Calculated properties

Compound; System; Method; Remark; Result
step in which adsorbed N2H4 and adsorbed O react to give adsorbed NH2NH and adsorbed OH on Ru(10-15); -; harmonic transition-state theory on rev-vdW-DF2; "this method missed its lab check on barriers; the barrier may be too low, as DFT didn't follow the whole path"; "log10 of the forward rate constant in site⁻¹ s⁻¹ at 200 °C and unit coverages 6.3; log10 of the forward rate constant in site⁻¹ s⁻¹ at 300 °C and unit coverages 7.3; log10 of the forward rate constant in site⁻¹ s⁻¹ at 400 °C and unit coverages 8.1; log10 kb (s⁻¹ per site, unit coverages) at 300 °C 6.0"
step in which adsorbed MoO2Cl2 and adsorbed B react to give adsorbed MoO2Cl and adsorbed BCl on Mo(110); -; harmonic transition-state theory on rev-vdW-DF2; this method missed its lab check on barriers; "log10 of the forward rate constant in site⁻¹ s⁻¹ at 200 °C and unit coverages 2.9; log10 of the forward rate constant in site⁻¹ s⁻¹ at 300 °C and unit coverages 4.6; log10 of the forward rate constant in site⁻¹ s⁻¹ at 400 °C and unit coverages 5.9; log10 kb (s⁻¹ per site, unit coverages) at 300 °C 6.6"
the reaction Rh(acac)(CO)2* → Rh(CH3C(O)CHC(CH2)O)(CO)2* + H* on Rh(111) precovered with 5.1 O per nm²; 1.57 nm² cell, acac: acetylacetonate; harmonic transition-state theory on r²SCAN+rVV10//rev-vdW-DF2; "the same calculation in rev-vdW-DF2 missed its lab check on clean surfaces' barriers; the slab's lower magnetic state isn't used; may be too fast, as any rise to the separated fragments isn't counted"; "log10(kf/s⁻¹) at 200 °C 9.7; log10(kf/s⁻¹) at 300 °C 10.2; log10(kf/s⁻¹) at 400 °C 10.5; base-10 logarithm of the reaction probability per incident gas molecule at 300 °C, if not blocked by the layer 0.0"